{"formula": "hydroxylated monoclinic HfO2(-111), with 2.3 terminal OH and 2.3 bridging OH per nm²", "case": "reaction O-H* + MoO2Cl2 → O-MoO2Cl* + HCl at a full inhibitor layer of (dimethylamino)trimethylsilane (bound by SiMe3(NMe2) + H* → SiC3H9* + C2H7N; 3.1 per nm²), 1.31 nm² cell, gas at 10 Pa", "xc": "transition-state theory on optB88-vdW//r2SCAN+rVV10", "remark": "not checked against measurements; from a constrained structure, not a true saddle; the products lie above the transition state; with estimated vibrations", "log10 of the rate constant of the reaction from the adsorbed state in s⁻¹ (400 °C)": 1.6}
{"formula": "bare Ru(10-10) surface", "case": "reaction MoO2Cl2 → MoO2Cl* + Cl* at a full inhibitor layer of (dimethylamino)trimethylsilane (bound by SiMe3(NMe2) → SiC5H14N* + ½ H2; 2.2 per nm²), 0.92 nm² surface unit cell", "xc": "rev-vdW-DF2//r2SCAN+rVV10", "remark": "not checked against measurements; its electronic state is in doubt; r2SCAN+rVV10's magnetism here may be an artefact", "transition-state energy (relative to the separated reactants) [eV]": -3.18, "activation barrier (from the adsorbed state) [eV]": 0.22, "reaction energy (from the separated reactants to the adsorbed products) [eV]": -3.47}
{"formula": "bare W(110) surface", "case": "(cyclopentadienyl)tris(dimethylamido)zirconium adsorbed on a full inhibitor layer of aniline (bound by aniline → C6H6N* + ½ H2; 2.7 per nm²), less one molecule per cell,, 1.48 nm² surface unit cell", "xc": "r2SCAN+rVV10", "remark": "not checked against measurements", "molecular adsorption energy (negative if bound) [eV]": -1.77}
{"formula": "TiN(111) surface with 1 ML of F at the lattice positions of the next N layer", "case": "reaction MoOCl4 → MoCl4* + O* (in which further bonds part too), 0.93 nm² surface unit cell", "xc": "optB88-vdW//r2SCAN+rVV10", "remark": "not checked against measurements; other bonds change too; the path was followed in a higher electronic state", "reaction energy (from the separated reactants to the adsorbed products, with the surface annealed) [eV]": -2.13}
{"formula": "methylated amorphous SiO2 with 2.8 Si-CH3/nm² and 1.4 OH/nm² (model of SiOCH)", "case": "reaction O-[C3H9Si]* + Mn(iPr-amd)2 → O-Mn(iPr-amd)* + [C3H9Si]iPr-amd (Mn(iPr-amd)2 = bis(N,N'-diisopropylacetamidinato)manganese) at a full inhibitor layer of (dimethylamino)trimethylsilane (bound by SiMe3(NMe2) + H* → SiC3H9* + C2H7N; 0.7 per nm²), at a gas pressure of 10 Pa, in a 1.45 nm² simulation cell", "xc": "transition-state theory on r2SCAN+rVV10", "remark": "not checked against measurements; one patch of a glass that a learned potential made; the slab may have a lower form; with estimated vibrations", "log10 of the net rate per site in s⁻¹, ignoring competing reactions (150 °C)": -21.6, "log10 of the net rate per site in s⁻¹, ignoring competing reactions (250 °C)": -18.8, "log10 of the net rate per site in s⁻¹, ignoring competing reactions (350 °C)": -16.8}
{"formula": "bare Cu(111) surface", "case": "reaction C5H9O2* → C5H9O* + O* at a full inhibitor layer of pivalic acid (bound by tBuCOOH → C5H9O2* + ½ H2; 3.4 per nm²), 1.48 nm² surface unit cell", "xc": "RPBE//r2SCAN+rVV10", "remark": "r2SCAN+rVV10 missed its lab check on layers' densities and losses", "activation barrier [eV]": 2.25}